Formula; Case; Functional; Remark; Result
amorphous 1:3:2 indium-gallium-zinc oxide; "In atom (bonded to 5 O and 1 H; to 6 O without the defect; 1.81 Å from the defect) at interstitial H (charge -1; as H on metal; nearest metals Zn at 1.7 Å, In at 1.8 Å, Ga at 2.8 Å, In at 3.2 Å and Zn at 3.2 Å)"; DFT-r2SCAN; "such values missed their lab check, which had only other elements; a learned potential made the glass; the structure isn't a minimum in HSE06; usually not the lowest form at this charge"; "¹¹⁵In NQCC (C_Q) 299 MHz; quadrupole asymmetry parameter η 0.70"
amorphous InGaZnO4; In atom (bonded to 5 O at 2.07 to 2.25 Å), defect-free, quenched sample 8; LAK on r2SCAN geometries; "such values missed their lab check, which had only other elements; a learned potential made the glass"; ¹¹⁵In NQCC (C_Q) -211 MHz
amorphous In-Ga-Zn oxide (In:Ga:Zn = 3:1:2); "In atom (with a share of the trapped electrons; neighbours O at 2.11, 2.13 and 2.25 Å; nearest metal Zn at 2.76 Å; 2.4 Å from the defect) at interstitial H (charge -1; as a hydroxyl; nearest metals Zn at 2.2 Å, In at 2.4 Å, In at 2.6 Å, In at 2.7 Å and Ga at 3.0 Å)"; HSE06 on r2SCAN geometries; "such values missed their lab check, which had only other elements; a learned potential made the glass; metals trap two of the electrons, and in HSE06 such forms are almost never as stable as charge +1"; "¹¹⁵In NQCC (C_Q) -439 MHz; quadrupole asymmetry parameter η 0.48"
a-In-Zn-O (cation ratio In:Zn = 5:1); "In atom (bonded to 5 O; 2.85 Å from the defect) at interstitial H (charge +1; as a hydroxyl; nearest metals In at 2.5 Å, In at 2.7 Å, In at 2.8 Å, In at 2.8 Å and In at 2.9 Å)"; LAK on r2SCAN geometries; "such values missed their lab check, which had only other elements; a learned potential made the glass"; ¹¹⁵In NQCC (C_Q) 251 MHz
a-In-Ga-O (cation ratio In:Ga = 2:1); In atom (bonded to 6 O at 2.08 to 2.30 Å), pristine structure from quench run 2; HSE06 on r2SCAN geometries; "such values missed their lab check, which had only other elements; a learned potential made the glass; the sign means little, as η is near 1"; ¹¹⁵In NQCC (C_Q) -166 MHz
amorphous In-Ga-Zn oxide (In:Ga:Zn = 2:2:1); "In atom (bonded to 6 O; 2.71 Å from the defect) at interstitial H (charge -1; as H on metal; nearest metals Ga at 1.8 Å, In at 2.0 Å, In at 2.7 Å, In at 3.0 Å and Ga at 3.0 Å)"; HSE06 on r2SCAN geometries; "such values missed their lab check, which had only other elements; a learned potential made the glass; usually not the lowest form at this charge"; ¹¹⁵In NQCC (C_Q) 182 MHz
amorphous 4:1:1 indium-gallium-zinc oxide; "In atom (bonded to 6 O; 2.60 Å from the defect) at interstitial H (charge +1; as a hydroxyl; nearest metals In at 2.6 Å, Zn at 2.6 Å, In at 2.7 Å, In at 2.8 Å and Ga at 3.2 Å)"; DFT-r2SCAN; "such values missed their lab check, which had only other elements; a learned potential made the glass"; "¹¹⁵In NQCC (C_Q) -135 MHz; quadrupole asymmetry parameter η 0.31"
amorphous 3:1:1 indium-gallium-zinc oxide; "In atom (bonded to 5 O and 1 H; to 6 O without the defect; 2.03 Å from the defect) at an O vacancy holding two H (charge +2; as one H on metal and a hydroxyl; the missing O was bonded to 3 In and 1 Ga; nearest metals Ga at 1.7 Å, In at 2.3 Å, In at 2.6 Å, In at 2.9 Å and In at 3.3 Å)"; HSE06 on r2SCAN geometries; "such values missed their lab check, which had only other elements; a learned potential made the glass"; ¹¹⁵In NQCC (C_Q) 209 MHz
amorphous 4:2:3 indium-gallium-zinc oxide; In atom (bonded to 5 O at 2.08 to 2.22 Å), pristine structure from quench run 1; LAK on r2SCAN geometries; "such values missed their lab check, which had only other elements; a learned potential made the glass; the sign means little, as η is near 1"; ¹¹⁵In NQCC (C_Q) 151 MHz
a-In-Zn-O (cation ratio In:Zn = 1:1); "In atom (bonded to 6 O; 2.76 Å from the defect) at interstitial H (charge -1; as H on metal; nearest metals Zn at 1.7 Å, In at 1.8 Å, Zn at 2.5 Å, In at 2.8 Å and Zn at 3.3 Å)"; HSE06 on r2SCAN geometries; "such values missed their lab check, which had only other elements; a learned potential made the glass; usually not the lowest form at this charge"; ¹¹⁵In NQCC (C_Q) 168 MHz
amorphous In-Ga-Zn oxide (In:Ga:Zn = 2:1:1); In atom (bonded to 5 O at 2.08 to 2.29 Å), defect-free, quenched sample 3; r2SCAN with semicore states; "such values missed their lab check, which had only other elements; a learned potential made the glass"; ¹¹⁵In NQCC (C_Q) -242 MHz
amorphous 2:1:3 indium-gallium-zinc oxide; In atom (bonded to 5 O at 2.08 to 2.37 Å), pristine structure from quench run 2; HSE06 on r2SCAN geometries; "such values missed their lab check, which had only other elements; a learned potential made the glass"; ¹¹⁵In NQCC (C_Q) -269 MHz
amorphous In-Ga-Zn oxide (In:Ga:Zn = 5:1:6); "In atom (with a share of the trapped electrons; neighbours O at 2.12, 2.12 and 2.20 Å; nearest metal In at 2.79 Å; 2.3 Å from the defect) at an O vacancy holding one H (charge -1; as H on metal; the missing O was bonded to 2 In and 2 Zn; nearest metals Zn at 2.0 Å, Zn at 2.1 Å, In at 2.1 Å, In at 2.3 Å and In at 3.7 Å)"; DFT-r2SCAN; "such values missed their lab check, which had only other elements; a learned potential made the glass; metals trap two of the electrons, and in HSE06 such forms are almost never as stable as charge +1; includes a lasting rearrangement of the glass"; "¹¹⁵In NQCC (C_Q) -368 MHz; quadrupole asymmetry parameter η 0.46"
amorphous 10:1:1 indium-gallium-zinc oxide; "In atom (bonded to 6 O; 3.23 Å from the defect) at an O vacancy holding one H (charge -1; as H on metal; the missing O was bonded to 3 In and 1 Zn; nearest metals In at 1.7 Å, In at 2.0 Å, In at 2.3 Å, In at 3.5 Å and In at 3.9 Å)"; LAK on r2SCAN geometries; "such values missed their lab check, which had only other elements; a learned potential made the glass; it may ionize in a larger cell; metals trap two of the electrons, and in HSE06 such forms are almost never as stable as charge +1"; ¹¹⁵In NQCC (C_Q) -179 MHz
amorphous 1:2:1 indium-gallium-zinc oxide; In atom (bonded to 6 O at 2.11 to 2.35 Å), pristine structure from quench run 1; DFT-r2SCAN; "such values missed their lab check, which had only other elements; a learned potential made the glass"; "¹¹⁵In NQCC (C_Q) 207 MHz; quadrupole asymmetry parameter η 0.39"
amorphous In-Zn oxide (In:Zn = 1:5); In atom (bonded to 5 O at 2.09 to 2.22 Å), defect-free, quenched sample 2; DFT-r2SCAN; "such values missed their lab check, which had only other elements; a learned potential made the glass"; "¹¹⁵In NQCC (C_Q) 127 MHz; quadrupole asymmetry parameter η 0.44"
amorphous 1:1:2 indium-gallium-zinc oxide; "In atom (bonded to 4 O; 3.82 Å from the defect) at an O vacancy (charge +2; the missing O was bonded to 2 Ga and 1 Zn; nearest metals Ga at 2.1 Å, Zn at 2.4 Å, Zn at 3.1 Å, Ga at 3.2 Å and Zn at 3.5 Å)"; HSE06 on r2SCAN geometries; "such values missed their lab check, which had only other elements; a learned potential made the glass"; ¹¹⁵In NQCC (C_Q) -153 MHz
am-In2O3; "In atom (neighbours O at 2.13, 2.24, 2.24, 2.24 and 2.36 Å; H at 1.78 Å; nearest metal In at 3.16 Å; 1.78 Å from the defect) at an O vacancy holding two H (charge 0; as two H on metals; the missing O was bonded to 4 In; nearest metals In at 1.8 Å, In at 2.4 Å, In at 2.5 Å, In at 3.1 Å and In at 3.7 Å)"; HSE06 on r2SCAN geometries; "such values missed their lab check, which had only other elements; a learned potential made the glass"; "¹¹⁵In NQCC (C_Q) -281 MHz; quadrupole asymmetry parameter η 0.50"
amorphous In-Ga-Zn oxide (In:Ga:Zn = 2:3:1); "In atom (bonded to 5 O; 3.75 Å from the defect) at an O vacancy holding one H (charge -1; as H on metal; the missing O was bonded to 1 In and 2 Ga; nearest metals Ga at 2.0 Å, In at 2.1 Å, Ga at 2.2 Å, Ga at 2.6 Å and Ga at 3.4 Å)"; HSE06 on r2SCAN geometries; "such values missed their lab check, which had only other elements; a learned potential made the glass; it may ionize in a larger cell; metals trap two of the electrons, and in HSE06 such forms are almost never as stable as charge +1"; ¹¹⁵In NQCC (C_Q) 245 MHz
amorphous 2:1:2 indium-gallium-zinc oxide; "In atom (bonded to 4 O; to 5 O without the defect; 3.64 Å from the defect) at interstitial H (charge -1; as H on metal; nearest metals In at 1.8 Å, Zn at 1.8 Å, In at 3.0 Å, Zn at 3.1 Å and Zn at 3.2 Å)"; DFT-r2SCAN; "such values missed their lab check, which had only other elements; a learned potential made the glass; usually not the lowest form at this charge"; "¹¹⁵In NQCC (C_Q) 195 MHz; quadrupole asymmetry parameter η 0.87"
amorphous In-Zn oxide (In:Zn = 1:3); In atom (bonded to 5 O at 2.11 to 2.22 Å), defect-free, quenched sample 1; LAK on r2SCAN geometries; "such values missed their lab check, which had only other elements; a learned potential made the glass"; ¹¹⁵In NQCC (C_Q) 229 MHz
a-In-Ga-O (cation ratio In:Ga = 1:1); In atom (bonded to 6 O at 2.05 to 2.54 Å), pristine structure from quench run 1; DFT-r2SCAN; "such values missed their lab check, which had only other elements; a learned potential made the glass"; "¹¹⁵In NQCC (C_Q) 291 MHz; quadrupole asymmetry parameter η 0.39"
amorphous In-Ga oxide (In:Ga = 3:1); "In atom (with a share of the trapped electrons; neighbours O at 2.13, 2.21, 2.29 and 2.49 Å; nearest metal In at 2.88 Å; 2.21 Å from the defect) at an O vacancy (charge 0; the missing O was bonded to 3 In and 1 Ga; nearest metals In at 1.9 Å, In at 2.2 Å, In at 2.5 Å, Ga at 3.1 Å and Ga at 3.5 Å)"; HSE06 on r2SCAN geometries; "such values missed their lab check, which had only other elements; a learned potential made the glass; it may ionize in a larger cell; includes a lasting rearrangement of the glass"; "¹¹⁵In NQCC (C_Q) -282 MHz; quadrupole asymmetry parameter η 0.07"